{"formula": "Sr(N3)2 (strontium azide)", "sg": "Fddd", "xc": "an independent-particle absorption spectrum (r²SCAN, shifted to HSE06's gap)", "calculated height of the onset of absorption above the band gap [eV]": 0.38, "birefringence at 589 nm": 0.670, "refractive index at 589 nm": 1.91}
{"formula": "SrLaCuSi3", "sg": "Cmmm", "xc": "r2SCAN", "ratio of the second-greatest to the greatest of the three principal plasma energies": 0.92, "share of sunlight that a flat surface absorbs [%]": 55, "transmittance of daylight through a film 10 nm thick [%]": 28, "plasmonic quality −ε1/ε2 at 633 nm": 0.00, "reflectance at 633 nm [%]": 41, "contrast of the reflectance between polarisations at 633 nm [points]": 21}
{"formula": "LaThTe6", "sg": "Amm2", "xc": "r2SCAN", "density [g/cm³]": 7.16, "energy above competing phases [meV/atom]": 15, "cohesive energy [eV/atom]": 4.12, "states at Fermi level [per eV per atom]": 0.21}
{"formula": "TiGe2O6", "sg": "C2/c", "xc": "r²SCAN+U", "share of the heat-carrying phonons' scattering that is by four-phonon collisions at 300 K by the Boltzmann equation in r2SCAN+U [%]": 34.3}
{"formula": "Er2GaTe", "sg": "Cmcm", "xc": "r2SCAN", "shear modulus [GPa]": 44, "Young's modulus [GPa]": 110}
{"formula": "LaRhI", "sg": "P-3m1", "case": "(0001) surface", "xc": "r2SCAN", "ionization energy [eV]": 4.8}
{"formula": "ScMo2O6", "sg": "P2_1", "xc": "Boltzmann equation in the hybrid HSE06", "share of the lattice thermal conductivity that is tunnelling between modes at 300 K by the Boltzmann equation in HSE06 [%]": 6.57, "mean width of the phonons, as a share of their frequency, in HSE06 at 300 K [%]": 1.9}
{"formula": "BaPtGe", "sg": "P2_13", "xc": "r2SCAN", "width of the hyperbolic range of photon energy [eV]": 0.00, "chroma C*": 2, "lightness L*": 72, "redness a*": 0.00, "yellowness b*": -2, "least plasma energy over polarisations [eV]": 2.43}
{"formula": "TiVO3", "sg": "R-3", "xc": "r2SCAN", "net moment [μB/atom]": 0.0}
{"formula": "CaCr3(P2O7)2", "sg": "P2_1/c", "xc": "r²SCAN+U", "largest atomic moment [μB]": 3.19, "magnetisation [T]": 0.00, "lead of parallel spins over the best other order [meV per magnetic atom]": -9}
{"formula": "Mg14CdZnO16", "sg": "P4/mmm", "xc": "r2SCAN", "lattice thermal conductivity along a at 300 K by the Boltzmann equation in r2SCAN [W/(m K)]": 15.61, "lattice thermal conductivity along b at 300 K by the Boltzmann equation in r2SCAN [W/(m K)]": 15.61, "lattice thermal conductivity along c at 300 K by the Boltzmann equation in r2SCAN [W/(m K)]": 16.05, "free path beyond which half of the heat is carried at 300 K by the Boltzmann equation in r2SCAN [nm]": 163.2, "mean lattice thermal conductivity with one isotope of each element at 300 K by the Boltzmann equation in r2SCAN [W/(m K)]": 16.25, "share of the heat-carrying phonons' scattering that is by four-phonon collisions at 300 K by the Boltzmann equation in r2SCAN [%]": 4.3}
{"formula": "BiZrO4", "sg": "P-1", "xc": "r2SCAN", "lattice thermal conductivity in its best direction at 300 K by the Boltzmann equation in r2SCAN [W/(m K)]": 2.50}
{"formula": "La2CdN", "sg": "Cmcm", "xc": "r2SCAN", "root-mean-square Fermi velocity [10⁵ m/s]": 4.04, "plasma frequency along a [eV]": 3.64, "plasma frequency along b [eV]": 1.88, "plasma frequency along c [eV]": 3.32}
{"formula": "Y2Ni4AlSi3", "sg": "P-4m2", "xc": "PBEsol", "rise of the highest Raman-active line for 1% of linear compression [cm⁻¹]": 22.0}
{"formula": "Mg2Sn2As3P", "sg": "C2", "xc": "r²SCAN+rVV10", "density [g/cm³]": 4.21, "energy above competing phases [meV/atom]": 2, "cohesive energy [eV/atom]": 3.31}
{"formula": "Bi2O2S (bismuth oxysulfide)", "sg": "Pnnm", "xc": "r2SCAN", "density [g/cm³]": 8.87, "energy above competing phases [meV/atom]": -29, "cohesive energy [eV/atom]": 3.68}
{"formula": "AgMgGaTe3", "sg": "Cm", "xc": "G0W0 with spin-orbit coupling", "calculated band gap [eV]": 1.2}
{"formula": "La2GaN3", "sg": "C2/c", "xc": "r2SCAN", "energy of formation [eV/atom]": -1.3}
{"formula": "Na3Ag4Sb4", "sg": "Immm", "case": "(100) surface", "xc": "r²SCAN+rVV10", "surface energy [J/m2]": 0.7}
{"formula": "TiMo4", "sg": "R-3m", "xc": "r2SCAN", "resistivity at 300 K of a square wire 8 nm wide in r2SCAN, with any correction for spin-orbit coupling [μΩ cm]": 17.3, "Drude lifetime of the electrons at 300 K in r2SCAN, with any correction for spin-orbit coupling [fs]": 19.7, "phonon-limited resistivity at 77 K by Ziman's formula in r2SCAN, with any correction for spin-orbit coupling [μΩ cm]": 0.79, "plasma energy in r2SCAN, with any correction for spin-orbit coupling [eV]": 5.73, "rise of the phonon-limited resistivity with temperature at 300 K in r2SCAN, with any correction for spin-orbit coupling [% per K]": 0.386, "ratio of the highest to the lowest resistivity by direction in r2SCAN, with any correction for spin-orbit coupling": 1.50}
{"formula": "bixbyite indium oxide", "sg": "Ia-3", "xc": "G₀W₀@r²SCAN", "complexity factor of the electrons by G0W0": 1, "electron mass by G0W0, in the lightest direction [mₑ]": 0.21, "electron mass by G0W0, in the heaviest direction [mₑ]": 0.21, "assured complexity factor of the electrons by G0W0": 1, "assured density-of-states mass of the electrons by G0W0 [mₑ]": 0.20}
{"formula": "ZrNbN", "sg": "P4/nmm", "case": "(001) surface plane", "xc": "r2SCAN", "work function [eV]": 3.0}
{"formula": "Y4PtAl3", "sg": "Pmm2", "xc": "r2SCAN", "energy of formation [eV/atom]": -0.7}
{"formula": "MgB2O4 (magnesium metaborate)", "sg": "C2/c", "xc": "HSE06 with independent particles, at 193 nm", "birefringence at 193 nm, if that lies below the direct gap, on HSE06's bands": 0.030, "refractive index at 193 nm, if that lies below the direct gap, on HSE06's bands": 1.75}